Computed values

Crystal & Case & Functional & Remark & Change in zero-point energy on co-adsorption of the two molecules before they react [eV] \\
\hline
α-cristobalite SiO2(101) slab terminated by 4.9 single Si–OH groups per nm² of surface & etch step (*NH)Si(CH3)3 + HF(g) + H2O(g) → *NH2 + H2O(g) + SiF(CH3)3(g) (HF breaking the last Si-N back bond, with H2O as the proton's relay), computational cell spanning 1.63 nm² in the surface plane & r2SCAN+rVV10 & a proton is already shared or passed in the adsorbed state & 0.20 \\